{"compound": "Dion–Jacobson CsBa₂Ta₃O₁₀", "method": "r2SCAN shifted to the HSE06 gap", "refractive index at 589 nm (across c)": 2.02, "refractive index at 589 nm (along c)": 2.06}
{"compound": "K₃SmDy₂S₆", "space_group": "C2/m, no. 12", "method": "r2SCAN+rVV10 shifted to the HSE06 gap", "refractive index at 589 nm (perpendicular to the ab plane)": 2.17, "refractive index at 589 nm (along a)": 2.31, "refractive index at 589 nm (along b)": 2.31}
{"compound": "K2CaZr3O8", "space_group": "R3m", "method": "r2SCAN shifted to the HSE06 gap", "refractive index at 589 nm (across c)": 1.86, "refractive index at 589 nm (along c)": 1.71}
{"compound": "GaSiPS", "space_group": "P3m1", "method": "r2SCAN+rVV10 shifted to the HSE06 gap", "refractive index at 589 nm (across c)": 3.00, "refractive index at 589 nm (along c)": 2.81}
{"compound": "Tm₂H₂BrCl₃", "space_group": "P3m1, no. 156", "method": "r2SCAN+rVV10 shifted to the HSE06 gap", "refractive index at 589 nm (across c)": 2.07, "refractive index at 589 nm (along c)": 1.97}
{"compound": "CaNbSi₂O₇", "space_group": "C2, no. 5", "method": "r2SCAN shifted to the HSE06 gap", "refractive index at 589 nm (at 32° from c)": 1.89, "refractive index at 589 nm (at 22° from a)": 1.94, "refractive index at 589 nm (along b)": 1.95}
{"compound": "monoclinic BaBiO3", "space_group": "C2/m", "method": "r2SCAN shifted to the HSE06 gap", "refractive index at 589 nm (at 10° from c)": 1.80, "refractive index at 589 nm (along b)": 1.98, "refractive index at 589 nm (at 25° from a)": 1.87}
{"compound": "SnHSe₂", "space_group": "Pm, no. 6", "method": "r2SCAN+rVV10 shifted to the HSE06 gap", "refractive index at 589 nm (along b)": 2.66, "refractive index at 589 nm (at 15° from c)": 2.69, "refractive index at 589 nm (at 13° from a)": 3.02}
{"compound": "C15H16N2O5S", "space_group": "P-1", "method": "r2SCAN+rVV10 shifted to the HSE06 gap", "refractive index at 589 nm (at 46° from a)": 1.65, "refractive index at 589 nm (at 35° from c)": 1.77, "refractive index at 589 nm (at 22° from b)": 1.87}
{"compound": "AgInSiS₄", "space_group": "I4̄, no. 82", "method": "r2SCAN shifted to the HSE06 gap", "refractive index at 589 nm (across c)": 2.45, "refractive index at 589 nm (along c)": 2.40}
{"compound": "BaB₂S₆", "space_group": "Cmce, no. 64", "method": "r2SCAN shifted to the HSE06 gap", "refractive index at 589 nm (along a)": 2.34, "refractive index at 589 nm (along b)": 2.28, "refractive index at 589 nm (along c)": 2.26}
{"compound": "C8H10Br2MnN4O2", "space_group": "C2/c", "method": "r2SCAN+rVV10 shifted to the HSE06 gap", "refractive index at 589 nm (along b)": 1.81, "refractive index at 589 nm (nearly perpendicular to the ab plane)": 1.81, "refractive index at 589 nm (at 6° from a)": 1.94}
{"compound": "AgNpTiO₆", "space_group": "P3̄1c, no. 163", "method": "r2SCAN shifted to the HSE06 gap", "refractive index at 589 nm (across c)": 3.28, "refractive index at 589 nm (along c)": 2.98}
{"compound": "struvite-type TlMgPO₄·6H₂O", "method": "r2SCAN+rVV10 shifted to the HSE06 gap", "refractive index at 589 nm (along a)": 1.61, "refractive index at 589 nm (along b)": 1.62, "refractive index at 589 nm (along c)": 1.62}
{"compound": "MgCd(AsO₄)F", "space_group": "C2/c, no. 15", "method": "r2SCAN shifted to the HSE06 gap", "refractive index at 589 nm (perpendicular to the bc plane)": 1.76, "refractive index at 589 nm (along c)": 1.77, "refractive index at 589 nm (along b)": 1.79}
{"compound": "BaP₁₀", "space_group": "Cmc2₁, no. 36", "method": "r2SCAN shifted to the HSE06 gap", "refractive index at 589 nm (along a)": 3.51, "refractive index at 589 nm (along b)": 3.27, "refractive index at 589 nm (along c)": 3.96}